DFT results

Formula & Symmetry & Case & Theory & Remark & Result \\
\hline
hydroxylated anatase TiO$_{2}$(001) (4.7 terminal OH nm⁻²) & - & reaction O-Ti(OMe)3* + H2O → O-Ti(OH)(OMe)2* + MeOH (co-reactant's ligand exchange; following O-H* + Ti(OMe)4 → O-Ti(OMe)3* + MeOH; the grafted Ti is bonded to one O and one OH of the surface), cell cross-section 1.28 nm² parallel to the surface & ωB97M-V//r²SCAN+rVV10 & r2SCAN+rVV10 missed its lab check on barriers; a higher saddle may lie on the way; the barrier may be largely the molecule's release from another site; the saddle covers only a later part of the step; the saddle covers only part of the step & energy barrier of the reverse surface reaction, from adsorbed products 0.04 eV \\
trinickel aluminide & #221 & bound I–vacancy pair, with the vacancy on the Al site,, I adjacent to 12 Ni, relative to the defect-free crystal and gas-phase I2, pure Al as reservoir for the removed Al & r²SCAN+rVV10 on rescaled r²SCAN geometries & not checked against measurements; run without spin, though r2SCAN would give the crystal moments & energy of solution ΔE$_{sol}$ (ZPE not included) 3.59 eV; heat of solution with the ZPE correction calculated in r2SCAN 3.61 eV \\
HI on the methylcyclopentadienyl-modified Rh(111) slab (initial MeCp surface density 1.9 per nm²) & - & 1.57 nm² of surface per periodic cell & r²SCAN+rVV10//rev-vdW-DF2 & the same calculation in rev-vdW-DF2 missed its lab check on clean surfaces; a bond is so stretched that an adsorbate may be little more than its pieces; includes a transfer of charge that depends on the cell, and is probably overstated; an adsorbed state may be short-lived; the slab's lower magnetic state isn't used; the clean surface's cell may differ in width & shift in adsorption energy vs. the clean surface (positive if weaker) 0.03 eV \\
the gas-phase ligand exchange RuHCl3 + SiH4 → RuH2Cl2 + SiH3Cl & - & - & transition-state theory with Eckart tunneling on r²SCAN-D4//ωB97X-D3(BJ) & not checked against measurements; a ground state's spin is unsure; spin-contaminated; needs a change of spin, so may be far slower; a path in another spin may be far faster & log10 k$_{HPL}$ (singlet pathway, T = 100 °C, k in cm³/molecule/s) -12.7; log10 k$_{HPL}$ (singlet pathway, T = 200 °C, k in cm³/molecule/s) -12.8; log10 k$_{HPL}$ (singlet pathway, T = 300 °C, k in cm³/molecule/s) -12.9; log10 k$_{HPL}$ (singlet pathway, T = 400 °C, k in cm³/molecule/s) -12.9 \\